{"compound": "Fe(110) on Hf-ended SrHfO3(101) (orthorhombic perovskite structure)", "method": "r2SCAN+rVV10", "remark": "this method failed a lab check: a work of adhesion's change between two substrates", "reversible work per unit area to separate the interface into two free surfaces [J/m²]": 1.88, "work of adhesion (lesser of the work of separation and twice the metal surface energy) [J/m²]": 1.88, "Young's contact angle [degrees]": 110}
{"compound": "PtS2(0001)/Ag2GeS3(100) interface", "method": "r2SCAN+rVV10 with HSE06 band edges", "ΔEv (PtS2 relative to Ag2GeS3) [eV]": 0.11, "ΔEc (PtS2 relative to Ag2GeS3) [eV]": -0.31}
{"compound": "crystalline Hf gate electrode on a-Al2O3, with 4.5 interfacial O atoms per nm²", "method": "r2SCAN", "remark": "a learned potential made the glass", "work function of the metal surface exposed by separating the interface [eV]": 4.084, "unrelaxed Wad [J/m²]": 2.954}
{"compound": "P63/mmc Li3P(10-11) on I4/mmm Bi2O2Se(112)", "method": "r2SCAN+rVV10", "work per unit area to separate the interface into two free surfaces [J/m²]": 1.29, "shortest interatomic distance across the interface [angstrom]": 1.85, "interface dipole Δ [eV]": -0.82}
{"compound": "largely disordered Ca3Mo on amorphous HfO2 with 4.5 O/nm² between them", "method": "r2SCAN with HSE06 band edges", "remark": "a learned potential made the glass; doubtful", "p-type Schottky barrier height [eV]": 4.64}
{"compound": "film of a-B0.7Al0.3O1.5 on Si", "method": "r2SCAN", "remark": "a learned potential made the glass; this method failed its lab check", "density of the dielectric [g/cm3]": 1.957, "insulator ε∞": 2.138}
{"compound": "Cu2O(111) deposited on CaNb2O6(100)", "method": "r2SCAN+rVV10", "work per unit area to separate the interface into two free surfaces [J/m²]": 0.78, "shortest interatomic distance across the interface [angstrom]": 1.88, "interface dipole Δ [eV]": 2.31}
{"compound": "interface of PbSnO3 with SrZr0.75Ti0.25O3, (001) orientation, at the in-plane lattice constant of PbSnO3", "method": "a dielectric-dependent hybrid with spin–orbit coupling", "remark": "this method failed a lab check: barrier for electrons", "ΔEc (SrZr0.75Ti0.25O3 relative to PbSnO3) [eV]": 0.851}
{"compound": "HfOs on a Si(001) substrate", "method": "r2SCAN", "specific interface energy γi [J/m²]": 0.99}
{"compound": "hexagonal La(0001) deposited on ZnSe2(100)", "method": "r2SCAN+rVV10", "remark": "this method failed a lab check: work of separation", "work per unit area to separate the interface into two free surfaces [J/m²]": 4.13}
{"compound": "NiO(100)/SrHfO3(010) interface", "method": "r2SCAN+rVV10 with HSE06 band edges", "ΔEv (NiO relative to SrHfO3) [eV]": 1.11, "ΔEc (NiO relative to SrHfO3) [eV]": 0.00}
{"compound": "C2/c Y2SiO5(11-1) on I4122 CdAs2(100)", "method": "r2SCAN+rVV10", "work per unit area to separate the interface into two free surfaces [J/m²]": 0.73, "shortest interatomic distance across the interface [angstrom]": 2.20, "interface dipole Δ [eV]": -1.17}
{"compound": "PtCoO2(01-12) deposited on monoclinic ZrO2(11-1)", "method": "r2SCAN+rVV10", "remark": "this method failed a lab check: work of separation", "work per unit area to separate the interface into two free surfaces [J/m²]": 1.70}
{"compound": "LaB6(111)/Na3NpO6H2(010) Schottky contact", "method": "r2SCAN+rVV10 with HSE06 band edges", "remark": "this method failed a lab check: a barrier's change between two metals on one substrate", "n-type Schottky barrier height [eV]": 0.84, "p-type Schottky barrier height [eV]": 1.97}
{"compound": "film of a-Ca0.6Sc0.4O1.2 on GaN", "method": "r2SCAN with hybrid band edges", "remark": "a learned potential made the glass; this method failed a lab check: barrier for electrons", "conduction band offset (Ca0.6Sc0.4O1.2 relative to GaN) [eV]": 1.36}
{"compound": "Im-3m Mo(100) on Pca21 PtGeSe(010)", "method": "r2SCAN+rVV10 with HSE06 band edges", "remark": "this method failed a lab check: a barrier's change between two metals on one substrate", "n-type Schottky barrier height [eV]": 0.23, "p-type Schottky barrier height [eV]": 0.67}
{"compound": "Pm-3m PrHg(110) on R-3c Ba3W2O9(11-23)", "method": "r2SCAN+rVV10", "shortest interatomic distance across the interface [angstrom]": 2.32, "interface dipole Δ [eV]": 0.44}
{"compound": "Pb in place of Ge or Si at the interface of Si0.5Ge0.5 on Ge(001)", "system": "1.55×10¹⁴ per cm²", "method": "r2SCAN", "remark": "the alloy is an ordered stand-in", "E_seg (from bulk Ge) [eV]": -0.02, "ΔE_seg (Si0.5Ge0.5 bulk → interface) [eV]": -0.06, "energy to move the dopant from the germanium interior to the Si0.5Ge0.5 interior [eV]": 0.04, "band line-up shift (Si0.5Ge0.5 minus Ge) [eV]": 0.00}
{"compound": "CuAu3(100) deposited on TbNiSb(100)", "method": "r2SCAN+rVV10", "shortest interatomic distance across the interface [angstrom]": 2.41, "interface dipole Δ [eV]": 1.23}
{"compound": "GdNbO4(010)/cubic C(110) interface", "method": "r2SCAN+rVV10 with HSE06 band edges", "remark": "4f levels left out", "ΔEv (GdNbO4 relative to C) [eV]": -2.29, "ΔEc (GdNbO4 relative to C) [eV]": -2.40}
{"compound": "Mn3W gate electrode on a-SiO2", "method": "r2SCAN with HSE06 band edges", "remark": "a learned potential made the glass; doubtful", "p-type Schottky barrier height [eV]": 5.242}
{"compound": "TaS2 (2L)", "method": "r2SCAN+rVV10", "interfacial normal stiffness [GPa/nm]": 70.5, "shear-mode force constant per unit area [GPa/nm]": 22.9, "vertical gap between the layers' outermost atomic centres [angstrom]": 2.986}
{"compound": "TaS2 on GaN(000-1)", "method": "r2SCAN", "specific interface energy γi [J/m²]": 0.73}
{"compound": "Fm-3m Rb2S(111) on Fm-3m Be2C(111)", "method": "r2SCAN+rVV10", "work per unit area to separate the interface into two free surfaces [J/m²]": 0.18, "shortest interatomic distance across the interface [angstrom]": 2.62, "interface dipole Δ [eV]": -3.12}